{"compound": "pristine am-InGaZnO₄ surface", "system": "surface Zn atom (bonded to 3 O, and to N of the adsorbate; 1.5 Å below the adsorbate-free surface's top heavy atom) beside intact adsorbed Hf(NMe2)4, surface coverage 0.86 nm⁻²", "method": "r²SCAN ΔSCF on r²SCAN+rVV10 geometries", "remark": "its lab check passed, but had no case like this; one small patch, and a learned potential made the glass; partly dissociated, with a bond stretched by over 18%; its calibration, in a metal, may not carry over", "Zn 2p3/2 binding energy (referenced to the vacuum level of the adsorbate-free surface, calibrated to one measured line) [eV]": 1027.46}
{"compound": "hydroxyl-terminated wurtzite ZnO(0001) with bridging OH at a surface density of 5.6 nm⁻²", "system": "surface Zn atom (bonded to 3 O, and to O of the adsorbate; 1.2 Å below the adsorbate-free surface's top heavy atom) beside the adsorbed product of the step O-ZnEt* + H2O → O-Zn(OH)* + C2H6 (earlier: ZnEt2 binds at O-H and loses Et as C2H6), surface coverage 0.92 nm⁻²", "method": "r²SCAN ΔSCF on r²SCAN+rVV10 geometries", "remark": "its lab check passed, but had no case like this; the slab has an unscreened polarization field; the slab's own field lowers the top's lines by roughly 0.2 eV against the substrate's; its calibration, in a metal, may not carry over; the product may have lower forms", "Zn 2p3/2 binding energy (referenced to the vacuum level of the adsorbate-free surface, calibrated to one measured line) [eV]": 1024.22}
{"compound": "bare zinc-blende ZnS(110)", "method": "r²SCAN ΔSCF on r²SCAN+rVV10 geometries", "remark": "its lab check passed, but had no case like this; its calibration, in a metal, may not carry over", "bulk-like Zn 2p3/2 binding energy at about 4 Å depth (vacuum-level reference, calibrated using one measured line) [eV]": 1027.33}
{"compound": "adsorbate-free Ru(0001)", "system": "Zn atom (in C2H5Zn; bonded to C, and to 3 Ru of the surface) of the adsorbed product of the step ZnEt2 → ZnEt* + Et*, surface coverage 0.99 nm⁻²", "method": "r²SCAN ΔSCF on r²SCAN+rVV10 geometries", "remark": "its lab check passed, but had no case like this; its calibration, in a metal, may not carry over; the product may have lower forms", "Zn 2p3/2 binding energy (referenced to the Fermi level, calibrated to one measured line) [eV]": 1020.84}
{"compound": "gaseous diisopropylzinc (Zn(iPr)2)", "system": "Zn atom (bonded to 2 C), in the isolated-molecule limit", "method": "RPBE ΔSCF on r²SCAN+rVV10 geometries", "remark": "its lab check passed, but lacked some of these elements; its calibration, in a metal, may not carry over", "vacuum-referenced Zn 2p3/2 core-level binding energy calibrated against one experimental peak [eV]": 1028.11}
{"compound": "a-HfO₂ on a-InGa₃Zn₂O₈", "system": "mean line of the regular Zn atoms inside the amorphous InGa3Zn2O8 in a stack", "method": "HSE06 ΔSCF", "remark": "one small model of the interface", "energy of the Zn 2p3/2 core level below the valence band maximum (VBM) of amorphous InGa₃Zn₂O₈, calibrated to a single measured line [eV]": 1019.11}
{"compound": "α-cristobalite SiO₂ (101) with silanol number α_OH = 4.9 nm⁻² (single silanols)", "system": "Zn atom (in C2H7HfO3Zn; bonded to 2 O and C) of the adsorbed product of the step Hf-O-H* + ZnEt2 → Hf-O-ZnEt* + C2H6 (earlier: HfCl4 binds at O-H and loses Cl as HCl, then H2O replaces the grafted group's Cl with OH, releasing HCl (three times)), surface coverage 0.61 nm⁻²", "method": "PBEsol ΔSCF on r²SCAN+rVV10 geometries", "remark": "its lab check passed, but had no case like this; its calibration, in a metal, may not carry over; the product may have lower forms", "Zn 2p3/2 binding energy (referenced to the vacuum level of the adsorbate-free surface, calibrated to one measured line) [eV]": 1028.05}
{"compound": "adsorbate-free Rh(111)", "system": "Zn atom (in C2H5Zn; bonded to C, and to 3 Rh of the surface) of reacted ZnEt2 (split into C2H5Zn (on Rh) and C2H5 (on Rh)), surface coverage 1.01 nm⁻²", "method": "r²SCAN ΔSCF on r²SCAN+rVV10 geometries", "remark": "its lab check passed, but had no case like this; its calibration, in a metal, may not carry over; other products may be lower", "Zn 2p3/2 binding energy (referenced to the Fermi level, calibrated to one measured line) [eV]": 1020.75}